r2SCAN predicts that an O atom (bonded to 2 Ga and 1 Zn; 3.23 Å from the defect) at interstitial H (charge -1; as a hydroxyl; nearest metals Zn at 2.2 Å, Zn at 2.4 Å, Ga at 2.5 Å, Ga at 3.0 Å and Ga at 3.0 Å) in amorphous Ga-Zn oxide (Ga:Zn = 1:1) (remark: not checked against measurements; a learned potential made the glass; metals trap two of the electrons; includes a lasting rearrangement of the glass; without the cell's charged background, about 0.2 eV higher per unit of positive charge; with the core hole its sign may differ) has an initial-state O 1s core-level shift (CLS) from the mean O binding energy in the defect-free film of 0.14 eV and an initial-state contribution to the O 1s binding energy shift, referenced to the same atom with no defect present of 0.05 eV.
HSE06 on r²SCAN+rVV10 geometries gives a free-standing slab model of the (101) surface of polar orthorhombic Pmn2_1 HfO2 containing 6 cation layers (3.4 × 5.1 × 3.8 Å indexing cell, 2 H2O adsorbed per 26 Å² cell on both top and bottom faces, faces labelled by as-cut polarization) (remark: the same calculation in r2SCAN+rVV10 missed its lab check; the film left that phase as it relaxed, and what it became depends on the search; rough, as the bare film leaves this phase) an energy of adsorption on the initially bare film, per H2O (negative when energetically favoured) of -1.064 eV.
transition-state theory on r²SCAN+rVV10 gives the reaction Ge-H* + Si2Cl6 → Ge-Si(SiCl3)Cl2* + HCl (ligand exchange on a hydrogen-ended surface; SiCl3 = trichlorosilyl) on Ge(111) terminated by one H atom per outermost Ge atom (1.25 nm² surface cell) (remark: not checked against measurements) a log10 r (r in s⁻¹ per free site), from the gas phase at 1 Torr and 100 °C of -23.0, a log10 r (r in s⁻¹ per free site), from the gas phase at 1 Torr and 200 °C of -18.0, a log10 r (r in s⁻¹ per free site), from the gas phase at 1 Torr and 300 °C of -14.7, a log10 r (r in s⁻¹ per free site), from the gas phase at 1 Torr and 400 °C of -12.3, a log k (base 10, s⁻¹) referenced to the adsorbed state, T = 100 °C of -14.3 and a log k (base 10, s⁻¹) referenced to the adsorbed state, T = 200 °C of -8.6.
HSE06 predicts that Cd replacing Si (CdSi) in beta-silicon nitride [P63/m] (charge 0, spin 1, about Cs symmetry, nucleus: N with 2 Si at 1.64 to 1.66 Å and 1 Cd at 2.03 Å, 3.41 Å from the atom with the most spin, mean of 2 alike) has a principal component of A(¹⁴N) with the smallest absolute value of -0.01 MHz, an intermediate-magnitude principal value of the ¹⁴N hyperfine tensor of 0.21 MHz, a ¹⁴N HFC tensor principal value of greatest magnitude of 4.01 MHz and a core contribution to A_iso(¹⁴N) of -1.33 MHz.
r2SCAN gives an In atom (neighbours O at 2.11, 2.14, 2.18, 2.18, 2.43 and 2.58 Å; nearest metal Zn at 3.20 Å; 2.19 Å from the defect) at an O vacancy (charge +2; the missing O was bonded to 3 In and 1 Zn; nearest metals In at 2.2 Å, Zn at 2.4 Å, In at 2.4 Å, In at 2.5 Å and Zn at 2.8 Å) in amorphous multicomponent oxide with In, Ga and Zn cations in a mole ratio of 2:1:3 (remark: such values missed their lab check, which had only other elements; a learned potential made the glass) a ¹¹⁵In quadrupolar coupling constant C_Q of 120 MHz and a ηQ of 0.53.
r²SCAN ΔSCF on HSE06 geometries gives an O atom (bonded to 2 Zr at 1.97 to 2.00 Å with an angle of 142°; 5.4 Å from the defect's centre; 5.1 Å into the amorphous ZrO2 from the other interface) at an O vacancy (charge 0; 1.8 Å into the amorphous ZrO2 from the interface) in a stack of a-ZrO2-coated a-Al2O3 (remark: atoms' shifts narrowly missed their lab check; one small model of the interface) an oxygen 1s binding energy minus its average over the interior of the amorphous ZrO2 lacking the defect of -0.37 eV.
rev-vdW-DF2 on r²SCAN+rVV10 geometries predicts that the reaction Ge-Se + NH3 → Ge-NH2 + H-Se of one molecule with one Ge-Se bond in amorphous phase of GeSe (single typical site: bond length 2.4 Å, Ge under attack with 4 Se neighbors, departing Se with 2 Ge neighbors and a bond angle of 98°) (remark: barely checked against measurements; a learned potential made the glass; probably about 0.2 eV too low, to judge by coupled cluster on molecules; a higher saddle may lie on the way) has a relative TS energy ΔETS (w.r.t. the gas-phase reactant and guest-free glass) of 1.67 eV.
r2SCAN gives an O atom (bonded to 2 In and 2 Zn; 3.98 Å from the defect) at interstitial H (charge -1; as H on metal; nearest metals In at 1.8 Å, Zn at 2.6 Å, In at 3.1 Å, Zn at 3.1 Å and Zn at 3.1 Å) in In-Zn-O in the amorphous phase (In:Zn at. ratio 1:1) (remark: not checked against measurements; a learned potential made the glass; usually not the lowest form at this charge; without the cell's charged background, about 0.2 eV higher per unit of positive charge; with the core hole its sign may differ) an initial-state O 1s core-level shift (CLS) from the mean O binding energy in the defect-free film of 0.04 eV and an initial-state contribution to the O 1s binding energy shift, referenced to the same atom with no defect present of 0.00 eV.
r²SCAN on r²SCAN+rVV10 geometries gives a C atom (bonded to 3 H and C; one of 2 alike) of intact adsorbed HNEt2 on bare Mo(110) (coverage 0.89 per nm²) a ground-state q_Bader(C) of 0.00 e, a Bader charge on C in the core-hole state, including the charge of the hole of -1.10 e and a Bader electrons gained by the adsorbate upon core-hole creation (overestimates the charge transfer) of 0.38.
r²SCAN with semicore states predicts that an O atom (bonded to 2 In and 2 Zn at 1.94 to 2.23 Å) in amorphous multicomponent oxide with In, Ga and Zn cations in a mole ratio of 2:1:1 (quenched structure 8, no defects) (remark: such values missed their lab check; a learned potential made the glass) has an electric quadrupole coupling constant C_Q of the O-17 nucleus of 2.34 MHz.
optB88-vdW//rev-vdW-DF2 predicts that the reaction Rh(C2H4)2(acac)* + O* → Rh(C2H4)2* + CH3C(O)2CHC(CH3)O* on Rh(100) (acac: acetylacetonate) (remark: this method puts whole depositions too far uphill) has a ΔrE for separately adsorbed species of -0.14 eV.
r2SCAN gives As on N's site at the threading edge (a-type) dislocation in gallium nitride [P63mc] (Burgers vector 1/3⟨11-20⟩, line along [0001], glide plane (1-100), core structure: 8 ring, one defect per 10.4 Å of line) a distance between arsenic and its closest atom in the bulk, charge 0 of 2.26 Å, a q_Löwdin(As), bulk, defect charge 0 of -0.21 e and a ΔV_rel (bulk, q = 0) of 17.1 Å^3.